Simulation summary

With SevenNet-0 (machine-learned potential), we obtain for cubic rhenium trioxide [Pm-3m] (biaxially strained by -1% in the (111) plane) an energy relative to the unstrained cell of 2.668 meV/atom and a mean in-plane stress, positive in tension of -3.145 GPa.
With DFT-LDA, we obtain for ZnSe (zinc selenide) (biaxially strained by +1% in the (110) plane) an energy relative to the unstrained cell of 1.637 meV/atom and a mean in-plane stress, positive in tension of 1.163 GPa.
Calculations on rock-salt ZrN [Fm-3m] (-2% biaxial strain in the (001) plane) with CHGNet 0.3.0 (machine-learned potential) yield an energy relative to the unstrained cell of 7.842 meV/atom and a mean in-plane stress, positive in tension of -6.342 GPa.
Calculations on Ruddlesden-Popper strontium orthotitanate [I4/mmm] (uniaxially strained by -1.5% along [001], zero transverse strain) with rigid-ion Morse (force field) yield an energy relative to the unstrained cell of 2.041 meV/atom and a uniaxial stress, positive in tension of -3.223 GPa.
Calculations on zinc-blende cadmium selenide [F-43m] (biaxially strained by +0.8% in the (111) plane) with Stillinger-Weber (force field) yield an energy relative to the unstrained cell of 1.241 meV/atom and a mean in-plane stress, positive in tension of 0.888 GPa.
Calculations on C15 ZrW₂ (+1% biaxial strain parallel to (110), zero out-of-plane strain) with EAM (force field) yield an energy relative to the unstrained cell of 5.695 meV/atom and a mean in-plane stress, positive in tension of 4.807 GPa.
Calculations on AlB₂N₂P [P3m1] (biaxially strained by -1% in the (0001) plane) with MACE-MPA-0 (machine-learned potential) yield an energy relative to the unstrained cell of 2.406 meV/atom and a mean in-plane stress, positive in tension of -4.042 GPa.
Calculations on NaInO₂ (sodium indate) [R-3m] (+3.6% biaxial strain parallel to (0001), zero out-of-plane strain) with DFT-LDA yield an energy relative to the unstrained cell of 28.88 meV/atom and a mean in-plane stress, positive in tension of 9.887 GPa.
Calculations on MgZnO₂ (magnesium zinc oxide) [P3m1] (biaxially strained by -1.5% in the (0001) plane) with rigid-ion Morse (force field) yield an energy relative to the unstrained cell of 2.742 meV/atom and a mean in-plane stress, positive in tension of -2.582 GPa.
Calculations on rock-salt barium telluride (ε_[110] = +1.5%, uniaxial) with MACE-MPA-0 (machine-learned potential) yield an energy relative to the unstrained cell of 1.230 meV/atom and a uniaxial stress, positive in tension of 0.593 GPa.
With PET-OMat-S (machine-learned potential), we obtain for AlBNP [P3m1] (+1% uniaxial strain along [11-20]) an energy relative to the unstrained cell of 1.013 meV/atom and a uniaxial stress, positive in tension of 2.910 GPa.
With PET-OMAD-S (machine-learned potential), we obtain for CrB-type calcium monosilicide (biaxially strained by -0.8% in the (001) plane) an energy relative to the unstrained cell of 0.976 meV/atom and a mean in-plane stress, positive in tension of -0.875 GPa.